First-principles data

Compound  Space group  Theory  Enthalpy of formation [eV per atom]
Co8 Cu2 Ni1  #12  PBEsol  0.07